First-principles data

* monoclinic Ga₂O₃, lithium–lithium complex (Li_Ga–Liᵢ), charge 0, spin 1/2, on the Ga site with 4 O at a mean 1.84 Å, about C1 symmetry, nucleus: Ga with 4 O at 1.82 to 1.87 Å, 3.26 Å from the atom with the most spin: HSE06 (remark: a lower, rearranged state exists; the sign means little, as η is near 1) ⁶⁹Ga quadrupolar coupling constant CQ 16.1 MHz, quadrupolar asymmetry parameter ηQ 0.92
* GaN, calcium–tin complex (Ca_Ga–Sn_Ga), charge +1, spin 1/2, about C1 symmetry, nucleus: Ga with 4 N at 1.92 to 1.99 Å, 1.99 Å from the atom with the most spin: HSE06 ⁶⁹Ga quadrupolar coupling constant CQ 26.8 MHz, quadrupolar asymmetry parameter ηQ 0.35, integrated spin magnetization in the atom's Voronoi volume -0.006 electrons, Ns↑ − Ns↓ in the atom's PAW sphere -0.005 electrons, net p-electron spin within the atom's projector augmented-wave sphere -0.011 electrons, d-orbital spin population in the atom's PAW sphere 0.008 electrons